DFT results

We ran one-shot HSE06 on r²SCAN+rVV10 orbitals and geometries on a free-standing (011) film of 16 cation layers cut from polar orthorhombic (Pca21) Hf0.5Zr0.5O2 (polar axis c, Hf and Zr in alternate planes, bare) (remark: not checked against measurements; unsure, as the film's gap is nearly or fully closed in r2SCAN+rVV10; includes the effect of the field from its faces' net charge; it may have no barrier to the lower form; only metastable) and found that its surface excess energy per unit area relative to the parent crystal, averaged over both sides is 1.869 J/m² and its energy above the bulk monoclinic (P21/c) polymorph is 339.4 meV per cation.

When a free-standing (011) slab of polar orthorhombic (Pca21) ZrO₂ with 10 cation layers (without surface passivation, polar axis along [001]) is calculated with r²SCAN+rVV10 (remark: not checked against measurements; includes the effect of the field from its faces' net charge; it may have no barrier to the lower form; only metastable), the surface excess energy per unit area relative to the parent crystal, averaged over both sides is 2.106 J/m², the energy above the bulk monoclinic (P21/c) polymorph is 532.1 meV per cation and the relative energy (vs. this slab's lowest-energy structure found) is 115 meV per cation.

We ran r²SCAN on r²SCAN+rVV10 geometries on a free-standing (111) slab of polar orthorhombic (Pca21) HfO₂ with 5 cation layers (polar axis along c, 3 HCl adsorbed on each surface per 45 Å² cell) (remark: not checked against measurements; includes the effect of the field from its faces' net charge) and found that its slab energy in excess of the bulk crystal and free HCl at 0 K, divided by the total area of both surfaces is 0.082 J/m².

We ran LDA on r²SCAN+rVV10 geometries on an unsupported (0001) nanosheet of 6 cation layers taken from the wurtzite polymorph of ZnO (P6_3mc) (2×2 cell (36 Å²), adsorbed ion pairs at 1 per cell, F⁻ on the positive face, H⁺ on the negative face) (remark: not checked against measurements; unsure, as the film's gap is nearly or fully closed in r2SCAN+rVV10; includes the effect of the field from its faces' net charge) and found that its slab energy in excess of the bulk crystal and free HF at 0 K, divided by the total area of both surfaces is 0.882 J/m² and its total energy minus the energies of bulk wurtzite (B4, P63mc) and isolated HF at 0 K is 165.9 meV per cation.

We ran PBEsol on r²SCAN+rVV10 geometries on a free-standing (0001) film of 6 cation layers cut from wurtzite (P63mc) GaN (2×2 cell, with 1 × (NH2⁻ added on the positive face and H⁺ added on the negative face) per 35 Å² cell) (remark: not checked against measurements; unsure, as the film's gap is nearly or fully closed in r2SCAN+rVV10; without spin, though a triplet is lower in r2SCAN+rVV10; includes the effect of the field from its faces' net charge; it may have no barrier to the lower form; only metastable) and found that its slab energy in excess of the bulk crystal and free NH₃ at 0 K, divided by the total area of both surfaces is 2.037 J/m², its total energy minus the energies of bulk wurtzite (B4, P63mc) and isolated NH₃ at 0 K is 372.2 meV per cation and its E_ads per charge pair put on the faces of the bare film by taking up NH₃ (negative if favourable) is -4.595 eV.